DFT results

tetragonal SiO2 [P41212], (001) cleavage, α-cristobalite structure, cut between atomic planes 0.79 Å apart, with O outermost on both sides, reconstructed in a cell of 4.97 × 9.94 Å by HSE06 on r2SCAN geometries (remark: not checked against measurements; may depend on the slab's thickness; the slab may have begun to change phase, so it may depend on the thickness) => relaxed work of separation (both faces together, for the lowest structure found in r2SCAN) 1.552 J/m²